r²SCAN run on LaAl3O6 in C2/c finished: avg. Bader vol. (La) = 18.2 Å^3, avg. Bader vol. (Al) = 3.7 Å^3, avg. Bader vol. (O) = 16.9 Å^3
r²SCAN run on MgPdZn11 in C2/m, no. 12 finished: avg. Bader vol. (Mg) = 7.1 Å^3, avg. Bader vol. (Pd) = 19.3 Å^3, avg. Bader vol. (Zn) = 15.4 Å^3